Simulation summary

Compound & Symmetry & Case & Theory & Remark & Result \\
\hline
gas-phase ion-pair formation e⁻ + Ga(NEt2) → Ga⁻ + NEt2⁺ (rearranged) + e⁻ & - & - & r²SCAN-D4//ωB97X-D3(BJ) & not checked against measurements; an atom's spin-orbit lowering may be too small & thermodynamic threshold (T = 0 K) 7.81 eV \\
isolated neutral He–Ar diatomic system & - & lowest electronic state found, relative to the separate atoms & scalar-relativistic r²SCAN & this method missed its lab check on noble gases' repulsion below 80 eV & pair interaction energy at an interatomic distance of 0.6 Å 77.22 eV; pair interaction energy at an interatomic distance of 0.7 Å 50.25 eV; pair interaction energy at an interatomic distance of 0.8 Å 35.72 eV; pair interaction energy at an interatomic distance of 0.9 Å 26.70 eV; pair interaction energy at an interatomic distance of 1 Å 19.82 eV; pair interaction energy at an interatomic distance of 1.1 Å 14.68 eV \\
free-standing Hf0.5Zr0.5O2 slab (parent phase: polar orthorhombic Pca21, orientation: (001), cation layers: 8) & - & polar axis c, Hf and Zr in alternate planes, bare, faces named by its polarization as cut & r²SCAN+rVV10 & not checked against measurements; the film left that phase as it relaxed, and what it became depends on the search & average bond length of 2-fold coordinated O at the positive polar surface 2.02 angstrom; mean Bader charge of 2-coordinate oxygen at the positively polarised face -1.27 e; average bond length of 3-fold coordinated O at the positive polar surface 2.09 angstrom; mean Bader charge of 3-coordinate oxygen at the positively polarised face -1.32 e \\
gaseous SnMe3(CF3)⁻ & - & doublet, anion of: trimethyl(trifluoromethyl)tin & ωB97X-D3(BJ) & the ion is at best metastable & highest Hirshfeld spin population on one methyl ligand 0.23; net spin population on the trifluoromethyl moiety from Hirshfeld partitioning 0.22 \\
yttrium aluminum garnet (Y3Al5O12) & - & As_O & r²SCAN with HSE06 band edges & a further charge may be stable; this method missed its lab check & highest stable charge state 5 e; lowest value of q among the stable charge states -1 e \\
gas-phase dissociative electron attachment e⁻ + SiH2(SiMe3) → SiH2⁻ + SiMe3 & - & - & B2GP-PLYP-D3(BJ)//ωB97X-D3(BJ) & not checked against measurements & thermodynamic threshold (T = 0 K) 1.57 eV \\
gaseous Mn(CO)3⁻ & - & triplet, anion of: tricarbonylmanganese & r²SCAN-D4//ωB97X-D3(BJ) & a ground state's spin is unsure & change in electronic energy from triplet to quintet 0.17 eV \\
Ta(CH3)3Cl2* on Al-terminated Al3Ta(110) & - & - & rev-vdW-DF2 & this method missed its lab check; an adsorbed state has a lower form, perhaps behind a barrier & adsorption energy ΔE_ads (exothermic negative) -0.57 eV; formation energy w.r.t. Ta(s) + CH4(g) + HCl(g) + H2(g) 0.31 eV \\
excess Ge atom in non-crystalline TiN & - & relaxed from the largest voids, mean over sites & RPBE on r²SCAN geometries & not checked against measurements; a learned potential made the glass; the glass settled further at some sites & insertion energy relative to bulk Ge 1.44 eV \\
surface reaction SiI3OC(CH3)(CHC(CH3)(O))(ads) → SiI2OC(CH3)(CHC(CH3)(O))(ads) + I(ads) on IrSi(011) with Si termination (b < a < c setting) & - & - & r²SCAN+rVV10//rev-vdW-DF2 & the same calculation in rev-vdW-DF2 missed its lab check; a lower, chelated state may have been missed; the barrier may be too low, as DFT didn't follow the whole path & reaction barrier measured from the adsorbed reactant 0.52 eV \\
cubic BAs & F-43m & H on As's site & HSE06 & - & highest stable charge state 1 e; lowest value of q among the stable charge states -1 e \\
VN & P-6m2 & ruthenium diffusion by exchange with a vacancy, on N's site, paired with a vacancy of N & PBEsol on r²SCAN geometries & not checked against measurements; the host rearranges differently round the pair and the lone vacancy & binding energy of the solute–vacancy pair (positive values mean binding) 1.52 eV \\
Ni5Al3 & Cmmm & stoichiometric crystal, with the a axis shorter than b & r²SCAN + transition-state theory with r²SCAN vibrations & this method missed its lab check on diffusion in compounds; a lower path may exist & Ea of the net-transport (non-tracer) diffusivity of Ni along a at 300 °C 2.51 eV; log10 of the mass-transport (non-tracer) diffusion coefficient of Ni along the a axis in cm²/s at 100 °C -35.5; log10 of the mass-transport (non-tracer) diffusion coefficient of Ni along the a axis in cm²/s at 300 °C -23.7; log10 of the mass-transport (non-tracer) diffusion coefficient of Ni along the a axis in cm²/s at 400 °C -20.4; a-axis diffusion prefactor D0 for net transport of nickel, not tracer 0.02 cm²/s; activation volume ΔV* of the net-transport diffusion coefficient of Ni along a (not the tracer coefficient) 0.77 atomic volumes \\
a-HfO2 (6.7 OH/nm²) & - & reaction O-H* + HfCp2Cl2 → O-Hf(C5H5)Cl2* + CpH (HfCp2Cl2 = dichlorobis(cyclopentadienyl)hafnium) at a full inhibitor layer of butanethiol (bound by BuSH + OH* → C4H9S* + H2O; 3.3 per nm²), 1.19 nm² cell & rev-vdW-DF2//r²SCAN+rVV10 & not checked against measurements; a surface atom is drawn up, over an unknown barrier; one patch of a glass that a learned potential made & ΔE_rxn (separated reactants → adsorbed products) 0.37 eV; ΔEr for non-interacting reactants going to non-interacting products 0.57 eV \\
aqueous Si–N bond cleavage in SiF3-NHSiH3 (Si3N4 cluster model) by H2O with the assistance of NH3 & - & 3 further explicit waters, etchant at 1 mol/L, associative path & ωB97M-V/SMD//B3LYP-D4 & this method missed its lab check & ΔG of the reactant complex vs. separated reactants (25 °C) 25.5 kJ mol⁻¹; ΔG of the first intermediate (adduct) vs. separated reactants at 25 °C 7.5 kJ mol⁻¹; ΔG of the second intermediate vs. separated reactants (adduct, 25 °C) -38.2 kJ mol⁻¹; Gibbs free energy change at 25 °C from the isolated reactants to the third transition state (transfer of hydrogen) -4.6 kJ mol⁻¹; free energy of adduct intermediate IM3 with respect to the isolated reactants at 25 °C -14.3 kJ mol⁻¹; free energy of the adduct INT4 relative to the isolated reactants at 25 °C -7.8 kJ mol⁻¹ \\
gas-phase reaction Ta(nPr)Cl4 → TaCl4 + nPr & - & - & PBE0-D3(BJ) & - & bond dissociation enthalpy (BDE) at 298 K 210.4 kJ mol⁻¹; reaction entropy at 298 K and 1 bar 196 J/(mol K) \\